Within DFT (r2SCAN), Co2Ge4La3(010) (C2/m, #12) (t_film = 8.3 Å) is found to have a density of states within about 0.2 eV of the Fermi level of 0.807 states/eV per atom.

γ-tungstia was studied in DFT (r2SCAN), where its energy of formation equals -2.31 eV per atom. In experiments on it, the formation enthalpy is -843.4 kJ/mol.

Within rVV10, a two-dimensional crystal of neptunium(III) iodide (Cmcm, #63) (2-layer stack) is found to have an electron affinity of 4.57 eV.

Within vdW-DF2, NbSb4V(010) (Cm, #8) (t_film = 7.2 Å) is found to have a calculated band gap of 0.00 eV.

Within DFT (r2SCAN), Pt7Sn3 (C2/m, #12) is found to have an energy of formation of -0.36 eV per atom.

Within DFT (PBEsol), S4Ti5 (I4/m, #87) is found to have a density of states within about 0.2 eV of the Fermi level of 0.782 states/eV per atom, a shear modulus (Hill average) of 55.35 GPa, a Young's modulus (Hill average) of 141.2 GPa, an elastic constant C11 of 155.8 GPa, an elastic constant C12 of 97.45 GPa and an elastic constant C13 of 57.89 GPa.

Bi2Ti(101) (I4/mcm, #140) (t_film = 6.7 Å) was studied in r²SCAN+rVV10, where its work function equals 4.23 eV.

Within SevenNet-0 (machine-learned potential), ordered ScIn0.8Ga0.2 (P4/mmm, #123) is found to have a lowest optical phonon at the zone centre (negative if imaginary) of 32.89 cm⁻¹.